{"formula": "YMoN2", "sg": "P63/mmc, #194", "xc": "r²SCAN", "formation energy from the elements [eV atom⁻¹]": -0.97}
{"formula": "PdSbO4", "sg": "I41md, #109", "xc": "r²SCAN", "elastic shear modulus [GPa]": 66, "Young's modulus of elasticity [GPa]": 178}
{"formula": "(10-10) Rh6In3Sn2B2 surface", "sg": "P-62m, #189", "xc": "r²SCAN", "remark": "on (10−10), nearest to In and Rh", "activation barrier E_a for H2O(ads) dissociation calculated with the r2SCAN functional [eV]": 0.69, "kinetic barrier to dissociative adsorption of H2O gas with the r2SCAN meta-GGA [eV]": 0.31, "r²SCAN co-adsorption energy of adjacent H2O fragments [eV]": -0.80, "r²SCAN transition state energy for dissociative chemisorption of H2O [eV]": 0.309}
{"formula": "Hf4RhCu", "sg": "P4/mmm, #123", "xc": "r2SCAN+rVV10", "magnetic moment [μB/atom]": 0.00}
{"formula": "Zr2TiN", "sg": "Immm, #71", "case": "start: r²SCAN", "xc": "G0W0 from r2SCAN", "hot-electron lifetime at 2 eV (G0W0) [fs]": 4.0, "mean free path for inelastic scattering of 2 eV electrons at the G0W0 level [nm]": 1.3, "quasihole lifetime at 2 eV from one-shot GW [fs]": 2.9, "hole λ_inel (2 eV, G₀W₀) [nm]": 0.8, "mean free path for inelastic scattering of 5 eV electrons at the G0W0 level [nm]": 0.4}
{"formula": "CrB-type vanadium monoboride", "lab value": "density 5.62 g/cm³ (X-ray density)", "xc": "r2SCAN+rVV10", "mass per unit volume [g/cm³]": 5.74, "decomposition energy (negative if stable) [meV atom⁻¹]": -56, "E_coh per atom [eV atom⁻¹]": 6.55, "total density of states (TDOS) at E_F [per eV per atom]": 0.28}
{"formula": "Rh2NbGa", "sg": "I4/mmm, #139", "xc": "r2SCAN+rVV10", "atomic volume [A^3/atom]": 14.6}
{"formula": "(201) Y2Zr2N3 surface", "sg": "C2/m, #12", "xc": "PBEsol", "specific surface energy [J/m2]": 1.78}
{"formula": "Y3ZnGa2", "sg": "Cmcm, #63", "xc": "r²SCAN", "mass per unit volume [g/cm³]": 5.49, "decomposition energy (negative if stable) [meV atom⁻¹]": 29, "E_coh per atom [eV atom⁻¹]": 3.86, "total density of states (TDOS) at E_F [per eV per atom]": 0.72}
{"formula": "MgMo2O4", "sg": "I-4m2, #119", "xc": "r²SCAN", "mass per unit volume [g/cm³]": 6.23, "decomposition energy (negative if stable) [meV atom⁻¹]": 154, "E_coh per atom [eV atom⁻¹]": 5.58}
{"formula": "Sr5O4", "sg": "I4/m, #87", "xc": "r²SCAN", "atomic volume [A^3/atom]": 20.2}
{"formula": "CuZn2InSe4", "sg": "I-4, #82", "xc": "r²SCAN", "elastic shear modulus [GPa]": 27, "Young's modulus of elasticity [GPa]": 70}
{"formula": "CsCuO", "sg": "I4/mmm", "xc": "HSE06", "calculated band gap [eV]": 2.48}
{"formula": "Hf3FeGe3", "sg": "C2/m, #12", "xc": "r²SCAN", "formation energy from the elements [eV atom⁻¹]": -0.60}
{"formula": "(010) wurtzite-stannite copper cadmium germanium sulfide surface", "xc": "r2SCAN+rVV10", "semilocal ionisation potential IP = E_vac − E_V [eV]": 5.21, "depth of the conduction band minimum below the vacuum level in semilocal DFT [eV]": 4.38}
{"formula": "CdZnS2", "sg": "P-4m2, #115", "xc": "r2SCAN+rVV10", "formation energy from the elements [eV atom⁻¹]": -0.86}